corundum (Al2O3), Mg_Al-Zn_Al complex, charge 0, spin 1, about C1 symmetry, nucleus: O with 2 Al at 1.84 to 1.94 Å, 1 Zn at 1.93 Å and 1 Mg at 2.06 Å, 2.92 Å from the atom with the most spin by HSE06 -> ¹⁷O hyperfine coupling (A_xx + A_yy + A_zz)/3 -13.8 MHz, ¹⁷O dipolar hyperfine coupling T (A∥ = a_iso + 2T) -28.6 MHz, ¹⁷O quadrupolar coupling constant C_Q -8.16 MHz, asymmetry parameter η 0.26, Voronoi atomic spin population ρ 0.348 electrons, atomic s spin population ρ_s (PAW sphere) 0.006 electrons
argutite (GeO2), Fe_Ge, charge +1, spin 3/2, about D2h symmetry, nucleus: O with 1 Fe at 1.84 Å and 2 Ge at 1.90 to 1.97 Å, 1.84 Å from the atom with the most spin, mean of 4 alike by HSE06 -> ¹⁷O hyperfine coupling (A_xx + A_yy + A_zz)/3 -5.59 MHz, ¹⁷O dipolar hyperfine coupling T (A∥ = a_iso + 2T) -6.11 MHz, ¹⁷O quadrupolar coupling constant C_Q 7.81 MHz, asymmetry parameter η 0.52, Voronoi atomic spin population ρ 0.036 electrons, atomic s spin population ρ_s (PAW sphere) 0.002 electrons
rutile TiO2 [P42/mnm], Ga on Ti's site next to a vacancy of O, charge +2, spin 1/2, about C1 symmetry, nucleus: O with 1 Ga at 2.02 Å and 2 Ti at 2.14 to 2.18 Å, with the most spin by r²SCAN on HSE06 geometries (remark: in a test radical the isotropic part was over 25% off the all-electron value) -> ¹⁷O hyperfine coupling (A_xx + A_yy + A_zz)/3 -101 MHz, ¹⁷O dipolar hyperfine coupling T (A∥ = a_iso + 2T) -122 MHz
monoclinic Ga2O3, Be_Ga-V_Ga complex, charge -1, spin 1/2, on the Ga site with 4 O at a mean 1.84 Å and the Ga site with 6 O at a mean 2.00 Å, about C1 symmetry, nucleus: O with 1 O at 1.30 Å and 1 Ga at 2.20 Å, with the most spin by DD-PBE0 on HSE06 geometries (remark: this charge is never the stable one; the ground state is unsure) -> ¹⁷O hyperfine coupling (A_xx + A_yy + A_zz)/3 -47.4 MHz, ¹⁷O dipolar hyperfine coupling T (A∥ = a_iso + 2T) -90.3 MHz, ¹⁷O quadrupolar coupling constant C_Q 15.5 MHz, Voronoi atomic spin population ρ 0.517 electrons